First-principles data

Crystal & Symmetry & System & Theory & Remark & Energy of formation [eV] \\
\hline
hexagonal Mg₁₄YSn & P6̄m2 & neutral hydrogen interstitial (Hᵢ), pure-element reservoirs, 32-atom supercell & DFT (PBEsol) & - & -0.40 \\
HfNbN2 & Pbcm & neutral Nb-on-Hf antisite, 32-atom cell, from the pure elements & DFT (PBEsol) & - & 1.11 \\
eldfellite (NaFeS₂O₈) & - & neutral sulfur vacancy defect (Vac_S), pure-element reservoirs, 36-atom supercell & DFT (r2SCAN) & not the ground state & 8.63 \\
monoclinic Ge₃Sb₂Se₂Te₄ & Cm & neutral germanium vacancy defect (Vac_Ge) (site 1 of 3), pure-element reservoirs, 33-atom supercell & optB88-vdW & doubtful: it includes the strain energy of another functional's geometry & 0.54 \\
cubic MgRuCoSi & F4̄3m & neutral silicon-on-magnesium antisite (Si_Mg), pure-element reservoirs, 32-atom supercell & hybrid DFT (HSE06) & doubtful: it includes the strain energy of another functional's geometry & -2.14 \\
Cu9Zn2Ge & P4/mmm & neutral Cu vacancy (site 3 of 4), 48-atom cell, from the pure elements & DFT (r2SCAN) & - & 1.09 \\
La2AsSe & Pmmn & neutral La vacancy (next to 2 As and 4 Se), 32-atom cell, from the pure elements & DFT (PBEsol) & doubtful & 3.43 \\
HfSn₂S₂Se₄ & - & neutral selenium vacancy defect (Vac_Se) (next to 2 Hf and 1 Sn) in a sheet, pure-element reservoirs, 27-atom supercell & PET-MAD-S 1.6 (machine-learned potential) & - & 2.22 \\
ZrNbW4 & F-43m & neutral Zr vacancy, 24-atom cell, from the pure elements & PET-OMAD-S (machine-learned potential) & - & 5.71 \\
rhombohedral HfTi₆Sn₄ & R3̄m & neutral titanium-on-hafnium antisite (Ti_Hf), pure-element reservoirs, 44-atom supercell & hybrid DFT (HSE06) & doubtful: it includes the strain energy of another functional's geometry & 0.57 \\
triclinic AgTl₂AsSe₄ & P1 & neutral arsenic-on-selenium antisite (As_Se) (site 3 of 4), pure-element reservoirs, 32-atom supercell & DFT (PBEsol) & - & 0.96 \\
tetragonal Ti₉ZnIn₂ & P4/mmm & neutral zinc-on-titanium antisite (Zn_Ti) (site 2 of 4), pure-element reservoirs, 24-atom supercell & DFT (r2SCAN) & - & 0.13 \\
monoclinic Ga₄Al₄N₇As & Cm & neutral gallium vacancy defect (Vac_Ga) (site 1 of 4), pure-element reservoirs, 32-atom supercell & DFT (PBEsol) & doubtful: a missing or small moment may come from starting with too little spin, or none & 0.20 \\
monoclinic Co₅Ni₃Si₄ & Pm & neutral nickel vacancy defect (Vac_Ni) (site 2 of 3), pure-element reservoirs, 24-atom supercell & DFT-LDA & doubtful: it includes the strain energy of another functional's geometry & 1.44 \\
Ba2LaYSe4 & P2/m & neutral Y-on-Ba antisite (site 1 of 2), 32-atom cell, from the pure elements & N12 & doubtful: it includes the strain energy of another functional's geometry & 1.66 \\
monoclinic TiPtS₃Se & Cm & neutral sulfur vacancy defect (Vac_S) (site 1 of 3), pure-element reservoirs, 36-atom supercell & r²SCAN+D3(BJ) & - & 1.61 \\
In4GaAs4Sb & Imm2 & neutral Ga-on-In antisite (site 1 of 4), 30-atom cell, from the pure elements & r²SCAN+D4 & doubtful: it includes the strain energy of another functional's geometry & 0.00 \\
hexagonal WRh₅ & P6̄2m & neutral rhodium-on-tungsten antisite (Rh_W), Rh-rich limit, 36-atom supercell & DFT (PBEsol) & - & 0.09 \\
AlF3 & Pm-3m & neutral Al interstitial, 64-atom cell, Al-rich & DFT (r2SCAN) & - & 7.68 \\
trigonal La₃Y₂LuO₉ & P3m1 & neutral oxygen vacancy defect (Vac_O) (next to 4 La), pure-element reservoirs, 45-atom supercell & hybrid DFT (HSE06) & doubtful: it includes the strain energy of another functional's geometry & 6.62 \\
rhombohedral Zr₄CuC₂N & R3̄m & neutral zirconium vacancy defect (Vac_Zr) (3-fold site), pure-element reservoirs, 32-atom supercell & DFT-LDA & doubtful: it includes the strain energy of another functional's geometry & 4.86 \\
orthorhombic LaY₃Te₄ & Cmmm & neutral yttrium vacancy defect (Vac_Y) (site 1 of 2), pure-element reservoirs, 48-atom supercell & DFT (r2SCAN) & - & 0.54 \\
orthorhombic InGa₅P₃As₃ & Pmm2 & neutral gallium vacancy defect (Vac_Ga) (next to 3 As and 1 P), pure-element reservoirs, 24-atom supercell & MACE-MPA-0+D3(BJ) (machine-learned potential) & - & 2.76 \\
cubic MgScPdNi & F4̄3m & neutral scandium-on-magnesium antisite (Sc_Mg), pure-element reservoirs, 32-atom supercell & DFT (PBEsol) & - & -0.46 \\
tetragonal YFePd₆ & P4/mmm & neutral iron vacancy defect (Vac_Fe), pure-element reservoirs, 32-atom supercell & DFT (PBEsol) & - & 1.67 \\
HfPt2O6 & P-31m & neutral Hf interstitial, 27-atom cell, from the pure elements & DFT (PBEsol) & - & -2.46 \\
orthorhombic NiAl₃ & Pmmm & neutral nickel-on-aluminum antisite (Ni_Al) (next to 10 Al and 2 Ni), Ni-rich limit, 32-atom supercell & MACE-MPA-0 (machine-learned potential) & doubtful: it relaxed to a cell whose proportions differ from the given one's by over 8% & -1.56 \\
monoclinic Sc₅Ir₆Sn & C2/m & neutral boron interstitial (Bᵢ), pure-element reservoirs, 24-atom supercell & DFT (PBEsol) & - & 2.00 \\
orthorhombic Cu₂Zn₃ & Fdd2 & neutral carbon interstitial (Cᵢ), Zn-rich limit, 30-atom supercell & DFT-LDA & doubtful: it includes the strain energy of another functional's geometry & 3.27 \\
Rb5NaO2Te & P4/mmm & neutral Te vacancy, 36-atom cell, from the pure elements & hybrid DFT (HSE06) & doubtful: it includes the strain energy of another functional's geometry & 3.67 \\
tetragonal BaMg₂LaCo & P4/mmm & neutral lanthanum vacancy defect (Vac_La), pure-element reservoirs, 30-atom supercell & r²SCAN+SOC & doubtful: it includes the strain energy of another functional's geometry & 2.10 \\
Nb6NiCu & I4/mmm & neutral Cu vacancy, 32-atom cell, from the pure elements & DFT (PBEsol) & - & 1.63 \\